{"formula": "free-standing HfO2 slab (parent phase: polar orthorhombic Pca21, orientation: (111), cation layers: 5)", "case": "polar axis c, with 4 × (O replaced by NH) on each face per 45 Å² cell", "xc": "LDA on r2SCAN+rVV10 geometries", "remark": "not checked against measurements; sensitive to the arrangement of H", "vacuum level on the side the polarization points toward minus that on the opposite side [eV]": -1.47}
{"formula": "a free-standing (111) film of 6 cation layers cut from polar orthorhombic (Pca21) Hf0.5Zr0.5O2", "case": "polar axis c, Hf and Zr in alternate planes, with 1 × (OH⁻ added on the positive face and H⁺ added on the negative face) per 45 Å² cell", "xc": "r2SCAN+rVV10", "remark": "not checked against measurements; sensitive to the arrangement of H", "vacuum level on the side the polarization points toward minus that on the opposite side [eV]": 0.64, "ΔIP vs. bare film (bulk VBM reference, mean of both surfaces) [eV]": -0.59}
{"formula": "free-standing ZrO2 slab (parent phase: polar orthorhombic Pca21, orientation: (001), cation layers: 6)", "case": "polar axis c, with 1 × (Cl⁻ added on the positive face and H⁺ added on the negative face) per 27 Å² cell", "xc": "HSE06 on r2SCAN+rVV10 geometries", "remark": "not checked against measurements; sensitive to the arrangement of H", "vacuum level on the side the polarization points toward minus that on the opposite side [eV]": 0.33}